α-cristobalite SiO2(101) surface with 4.9 single silanol groups per nm², band of the antisymmetric C-H stretch of CH3 bonded to Si (4 modes per cell) at the reacting site after the step O-H* + SiMe3(NC4H8) → O-SiMe2(NC4H8)* + CH4, 1.6 nm² cell | r²SCAN+rVV10 (remark: the product may have lower forms) | mean length of the bonds involved in the stretch: 1.094 Å | Cartesian spring constant between the bonded atoms along the internuclear axis: 30.2 eV/Å²
(-111) facet of monoclinic HfO2 hydroxylated to 2.3 terminal and 2.3 bridging OH sites per nm², band of the O-H stretch of weakly hydrogen-bonded OH bonded to Hf (2 modes per cell) at the reacting site after the step Mo(CO)6 → Mo(CO)5* + CO, 1.3 nm² cell | DFT-PBEsol (remark: the product may have lower forms) | mean length of the bonds involved in the stretch: 0.973 Å